Calculated properties

Within MACE-MPA-0 (machine-learned potential), Sc_Nb in TaNbC₂ [R3̄m, no. 166] (sublattice concentration 1/7) is found to have a substitution energy E_sub of -1.08 eV. B_C (site 1 of 2) in 4H-SiC [P6₃mc, no. 186] (doped at 1 in 16, biaxially strained by -1.6% in the (0001) plane) was studied in LDA (remark: doubtful: it includes the strain energy of another functional's geometry), where its substitution energy E_sub equals 2.21 eV. Within RPBE, Ge_Al (site 3 of 4) in TiTaAl₄ [Amm2, no. 38] (sublattice concentration 1/24) (remark: doubtful: it includes the strain energy of another functional's geometry) is found to have a substitution energy E_sub of 0.62 eV. C_N (next to 1 Ge and 2 Si) in GeSi₅N₈ [I4̄, no. 82] (sublattice concentration 1/16) was studied in PBE, where its substitution energy E_sub equals 2.70 eV. Within PBE, Ti_Zr in Zr₄Co₇Ge₆ [Im3̄m, no. 229] (sublattice concentration 1/8) is found to have a substitution energy E_sub of 0.52 eV. As_Se (site 2 of 4) in RbKSe₃ [P1, no. 1] (sublattice concentration 1/18) was studied in PBEsol, where its substitution energy E_sub equals 1.69 eV. Within PET-OMAD-S (machine-learned potential), Sb substituting for Si (9-fold site) in Pt2Si [P31m] (1 in 9) is found to have a substitution energy E_sub of 2.19 eV. N_C in SnSi₃C₄ [P4̄3m, no. 215] (sublattice concentration 1/16) was studied in LDA (remark: doubtful: it includes the strain energy of another functional's geometry), where its substitution energy E_sub equals -1.12 eV. Au_Cd in CdTe [I4̄m2, no. 119] (doped at 1 in 16, biaxially strained by +0.75% in the (001) plane) was studied in MACE-MPA-0+D3(BJ) (machine-learned potential) (remark: doubtful), where its substitution energy E_sub equals 0.89 eV. Within MACE-MPA-0 (machine-learned potential), Fe_Ni (next to 1 Ge, 6 Ni and 6 Si) in Ni₄GeSi₃ [R3, no. 146] (sublattice concentration 1/16) is found to have a substitution energy E_sub of -0.29 eV. Within PBEsol, Ga_Si in Mg₂SnSiO₆ [R3, no. 146] (sublattice concentration 1/4) is found to have a substitution energy E_sub of 4.76 eV. Cl_Te (next to 3 Ga) in InGaTe₂ [P6̄m2, no. 187] (sublattice concentration 1/16) was studied in PBE+D3(BJ), where its substitution energy E_sub equals 0.04 eV. Within PBE, Pb_Bi in Zn₂BiNbN₄ [Pm, no. 6] (-0.75% biaxial strain in the (010) plane (indexed on the ordered cell), 1 in 4) (remark: doubtful: it includes the strain energy of another functional's geometry) is found to have a substitution energy E_sub of 0.50 eV. Sb_Ge in SiGe [Imm2, no. 44] (doped at 1 in 16, biaxially strained by +1.2% in the (110) plane) was studied in PBE (remark: doubtful: it includes the strain energy of another functional's geometry), where its substitution energy E_sub equals 1.15 eV. C_N (next to 3 Nb and 3 Ta) in TaNb₃N₄ [P6̄m2, no. 187] (sublattice concentration 1/16) was studied in WC (remark: doubtful: it includes the strain energy of another functional's geometry), where its substitution energy E_sub equals 1.56 eV. Ge substituting for Ga in GaAl3N4 [P3m1] (1 in 4) was studied in WC, where its substitution energy E_sub equals 2.44 eV. Within PET-OMat-S+D3(BJ) (machine-learned potential), Zn substituting for Ga (site 2 of 2) in MgGa2GeN4 [I-4] (1 in 10) is found to have a substitution energy E_sub of 1.91 eV. Within PBEsol, Fe_Ti in δ-TiH₂ [Fm3̄m, no. 225] (sublattice concentration 1/8) is found to have a substitution energy E_sub of 1.85 eV. Within MACE-MPA-0+D3(BJ) (machine-learned potential), P substituting for Se (next to 1 Cd and 3 Zn) in CdZnSSe [P3m1] (1 in 8) is found to have a substitution energy E_sub of 1.35 eV. Co_Li in NaLiTaNbO₆ [R3, no. 146] (sublattice concentration 1/4) was studied in PBE (remark: doubtful), where its substitution energy E_sub equals 4.10 eV. Zn_Si in VSi₂ [P3₁12, no. 151] (sublattice concentration 1/18) was studied in PBE, where its substitution energy E_sub equals 1.01 eV. Within PBE, Bi_Zr in Mg₂Zr₃O₈ [P6₃mc, no. 186] (sublattice concentration 1/6) is found to have a substitution energy E_sub of 7.83 eV. Within PBEsol, Ge_Ga in ScInGa₂O₆ [P3̄m1, no. 164] (sublattice concentration 1/6) is found to have a substitution energy E_sub of 1.72 eV. Br_Te in Ca₃CTe [Pm3̄m, no. 221] (sublattice concentration 1/7) was studied in MACE-MPA-0 (machine-learned potential), where its substitution energy E_sub equals 1.02 eV.